Simulation summary

formula	system	theory	remark	energy of mixing from W2SnS4Se2 and W2SnTe4Se2 as such sheets [meV/atom]
W2SnTeS3Se2	sheet	r²SCAN+rVV10	doubtful: it includes the strain energy of another functional's geometry	-7.294